Computed values

When Ni3SnP6 (Pmma) is calculated with r2SCAN, the density is 5.19 g/cm³, the decomposition energy (negative if stable) is 145 meV atom⁻¹, the atomisation energy per atom is 4.00 eV/atom and the density of states at the Fermi level is 0.35 per eV per atom.